We ran r2SCAN meta-GGA on CaMgC2O6 [R-3c] and found that its magnetic moment is 0.00 μB per atom.

When Ca2P3I [C2/c] is calculated with r²SCANh, the magnetic moment is 0.00 μB per atom.

We ran r2SCAN meta-GGA on B19 TiPd [Pmma] (remark: the magnetic order is undecided) and found that its largest atomic moment is 0.70 μB, its magnetisation is 0.00 T, its size of the spin polarisation at Fermi level is 0.0 % and its lead of parallel spins over the best other order is -2 meV per magnetic atom.

When AlCuSr2O4 [P21/m] is calculated with r²SCAN+rVV10, the theoretical band gap is 1.72 eV.

We ran r2SCAN meta-GGA on TiZr2NaF11 [C2/m] and found that its largest atomic moment is 1.31 μB, its magnetisation is 0.00 T and its lead of parallel spins over the best other order is -34 meV per magnetic atom.

We ran DFT (PBE) on MnRb2Se2 [Ibam] and found that its magnetic moment is 0.00 μB per atom.

We ran r²SCAN+U on Co2Rb3O5 [P21/m] and found that its volume is 18.6 Å³ per atom.

When FeVO4H [Cc] is calculated with r²SCAN+U, the density is 4.47 g/cm³.

We ran r2SCAN meta-GGA on SrZn2 [I41/amd] and found that its magnetic moment is 0.00 μB per atom.

When BeSrB2C [Pnma] is calculated with HSE06 hybrid DFT, the theoretical least direct gap is 1.10 eV.

We ran DFT (PBE) on PCl5 [P-43m] (compare: elements) and found that its volume in PBE is 31.42 Å³ per atom and its formation energy in PBE is -0.641 eV per atom. Experiment gives PCl5 (P4/n) a formation enthalpy of -463 kJ/mol, or -0.8 eV/atom.

We ran r2SCAN meta-GGA on HfEuSbO6 [P312] (remark: the magnetic order is undecided) and found that its largest atomic moment is 5.98 μB, its magnetisation is 0.57 T and its lead of parallel spins over the best other order is 0.0 meV per magnetic atom.

When TlYb3N [Pm-3m] is calculated with r2SCAN meta-GGA, the magnetic moment is 0.00 μB per atom.

When Nb2KO3N [Pmm2] is calculated with r²SCAN+rVV10, the density is 4.62 g/cm³, the energy above competing phases is 322 meV/atom and the cohesive energy is 6.08 eV/atom.

We ran DFT (PBE) on ReCoF6 [R-3] and found that its volume is 14.0 Å³ per atom.

When Cs7V2F11 [I4/mmm] is calculated with r²SCAN+U, the density is 4.78 g/cm³ and the energy above competing phases is 12 meV/atom.